Calculated properties

1. CrB-type strontium monogermanide: DFT (PBE) net magnetic moment 0.00 μB/atom
2. orthorhombic Cu3 Se2 Ta1 Te2 (Cmm2): r2SCAN+rVV10 net magnetic moment 0.00 μB/atom
3. cubic Cl6 Cr1 Cs2 (Fm3̄m): r2SCAN+U+rVV10 net magnetic moment 0.22 μB/atom
4. trigonal As3 H1 Si5 (P3̄m1): r2SCAN+rVV10 net magnetic moment 0.00 μB/atom
5. hexagonal Nb3 Rh1 Se6 (P6₃22): DFT (r2SCAN) net magnetic moment 0.00 μB/atom
6. monoclinic F4 Fe1 Li1 (P2/c): r2SCAN+U net magnetic moment 0.00 μB/atom
7. tetragonal Br6 Pb1 Pt1 (P4₂/m): r2SCAN+rVV10 net magnetic moment 0.00 μB/atom
8. rhombohedral Co1 O6 Sb1 Zn2 (R3): r2SCAN+U net magnetic moment 0.00 μB/atom